First-principles data

W substituting for Si at the Σ9 (221)[1-10] symmetric tilt grain boundary in fluorite CoSi2, 0.79 solute atoms per nm² by RPBE (remark: not checked against measurements) => energy of segregation from the same kind of site in bulk CoSi2 to the most stable site (negative if bound) -0.88 eV